MnNiSb2 in P-3m1 / r2SCAN / shear modulus G 40.8 GPa / Young's modulus 104 GPa / lateral contraction ratio ν 0.28 / D_calc 7.69 g cm⁻³ / bulk modulus (K) 78.0 GPa / elastic anisotropy index Aᵁ 0.31
CoLa3Ca in Pm-3m / r2SCAN / unscreened plasma energy of the conduction electrons 2.26 eV / energy of the lowest-lying plasmon 9.66 eV / localised surface plasmon Q factor (−ε1/ε2) for 633 nm light 0.01 / solar absorptivity of the opaque material 39 % / luminous transmittance T_lum for a 10 nm thin film 26 % / mean ε2 over 800–2500 nm (interband only, no Drude term) 42
AlPdCe in P-62m / r2SCAN / PDOS(EF) of cerium 5d orbitals per eV per atom of Ce 0.78 / PDOS(EF) of cerium 4f orbitals per eV per atom of Ce 2.19 / PDOS(EF) of palladium 4d orbitals per eV per atom of Pd 0.16 / PDOS(EF) of aluminum 3p orbitals per eV per atom of Al 0.57
AlPt6Ni8 in P-1 / r2SCAN / mean Bader effective charge QB of Ni 0.25 e / mean Bader effective charge QB of Pt -0.69 e / mean Bader effective charge QB of Al 2.16 e